First-principles data

- MgCdPu2O8 in Cmmm: r2SCAN magnitude of the Pu spin magnetic moment with spin-orbit coupling 1.78 μB
- FrHgCmSe3 in Cmcm, no. 63: r2SCAN+rVV10 magnitude of the Cm spin magnetic moment with spin-orbit coupling 6.59 μB
- Bi2NiSbO8 in Cmmm: r2SCAN+U magnitude of the Ni spin magnetic moment with spin-orbit coupling 1.68 μB
- Cs2UOI5 in I4mm: r2SCAN+U magnitude of the U spin magnetic moment with spin-orbit coupling 0.77 μB
- K5AmO5 in C2/m: r2SCAN magnitude of the Am spin magnetic moment with spin-orbit coupling 3.78 μB
- europium zirconium antimonide EuZrSb2 in R-3m, no. 166: r2SCAN+rVV10 magnitude of the Eu spin magnetic moment with spin-orbit coupling 6.73 μB
- barium plutonium selenide Ba3PuSe7 in Imm2, no. 44: r2SCAN+rVV10 magnitude of the Pu spin magnetic moment with spin-orbit coupling 4.02 μB, net spin moment with SOC 3.86 μB per formula unit
- rubidium cerium plutonium telluride Rb3Ce2PuTe6 in C2/m, no. 12: r2SCAN+rVV10 magnitude of the Ce spin magnetic moment with spin-orbit coupling 1.02 μB, magnitude of the Pu spin magnetic moment with spin-orbit coupling 4.79 μB, net spin moment with SOC 2.87 μB per formula unit
- chromium tin fluoride CrSn2F6 in P-1, no. 2: r2SCAN+U+rVV10 magnitude of the Cr spin magnetic moment with spin-orbit coupling 3.01 μB
- rubidium uranium chloride Rb3UCl6 in P21/c, no. 14: r2SCAN+U magnitude of the U spin magnetic moment with spin-orbit coupling 2.61 μB, net spin moment with SOC 2.90 μB per formula unit
- magnesium chromium hafnium nitride Mg3CrHf2N6 in C2/m, no. 12: r2SCAN magnitude of the Cr spin magnetic moment with spin-orbit coupling 2.06 μB, net spin moment with SOC 2.00 μB per formula unit
- Se4TeV in P-1, no. 2: r2SCAN+rVV10 magnitude of the V spin magnetic moment with spin-orbit coupling 0.90 μB